Calculated properties

formula	system	method	remark	adsorption energy E_ads (negative = exothermic) [eV]
NH2 on the bare tantalum (110) surface	not dissociated, surface concentration 0.81E14 cm-2	vdW-DF2	the same calculation in r2SCAN+rVV10 missed its lab check	-3.42